r2SCAN+rVV10//rev-vdW-DF2 predicts that the reaction Ni(CH2CHCH2)(Cp)* → Ni(CH2CHCH2)* + (Cp)* on Ni/Si-terminated NiSi(111) precovered with 2.6 N(CH3)2 per nm² (supercell area of 1.16 nm²) (remark: the same calculation in rev-vdW-DF2 missed its lab check on clean surfaces' barriers; the layer rearranges into a higher form than its reference, and a lower one may exist; the barrier may be too high, as the path starts above the reactants' lowest state) has an activation energy (E_a) relative to the adsorbed reactant state of 0.89 eV.

RPBE//rev-vdW-DF2 gives CHCHCCH(a) → C2H2(a) + CHC(a) at the Al-terminated NiAl(100) surface an activation energy (E_a) relative to the adsorbed reactant state of 1.76 eV.

RPBE//rev-vdW-DF2 predicts that the reaction Ir(cod)(Cp)* → Ir(cyclo[CCH2CH2CHCHCH2CH2CH])(Cp)* + H* on Ir(211) precovered with 1.6 (Cp) per nm² (1.82 nm² cell, cod: 1,5-cyclooctadiene) (remark: an adsorbate's ring lies on the surface, and has nearly left its metal; the barrier may be far too high, as the path may not begin at the reactant's lowest pose; the reactant is unbound in this method, so this means little) has an activation energy (E_a) relative to the adsorbed reactant state of 0.89 eV.

r2SCAN+rVV10//rev-vdW-DF2 gives the loss of O from cyclo[CH(O)CHCHCHCHCH](a) to yield C6H6(a) + O(a) on Rh(100) (remark: the same calculation in rev-vdW-DF2 missed its lab check) an activation energy (E_a) relative to the adsorbed reactant state of 0.44 eV.

r2SCAN+rVV10//rev-vdW-DF2 gives the decomposition of adsorbed SiClI3 to adsorbed SiClI2 and adsorbed I on silicon-terminated HfSi(210) (indexed with b < c < a) (remark: the same calculation in rev-vdW-DF2 missed its lab check; an adsorbate has partly split; a pose with a barely broken bond is lower; it probably has a faster way to split) an activation energy (E_a) relative to the adsorbed reactant state of 0.03 eV.

optB88-vdW//rev-vdW-DF2 predicts that the reaction Al(N(CH3)2)(dmap)* → Al(dmap)* + N(CH3)2* on Al/Cu-terminated θ-CuAl2(101) (dmap: 1-dimethylamino-2-propoxide) (remark: the same calculation in rev-vdW-DF2 missed its lab check) has an activation energy (E_a) relative to the adsorbed reactant state of 0.88 eV.

optB88-vdW//rev-vdW-DF2 gives the elementary step Mo(C6H6)2(ads) → Mo(cyclo[CCHCHCHCHCH])(C6H6)(ads) + H(ads) on Mo(321) precovered with 10.8 NH nm⁻² (supercell area of 1.67 nm²) (remark: the same calculation in rev-vdW-DF2 missed its lab check on clean surfaces' barriers; an adsorbed state may be short-lived; it may split as it lands) an activation energy (E_a) relative to the adsorbed reactant state of 0.69 eV.

rev-vdW-DF2 gives the reaction Ru(EtCp)(dmpd)* → Ru(CH3C(CH2)CHC(CH2)CH2)(EtCp)* + H* on Ru(10-15) precovered with 1.2 (EtCp) per nm² (1.69 nm² cell, dmpd: 2,4-dimethylpentadienyl) (remark: this method missed its lab check on clean surfaces' barriers) an activation energy (E_a) relative to the adsorbed reactant state of 0.68 eV and a transition-state energy relative to the gas-phase reactant of -3.09 eV.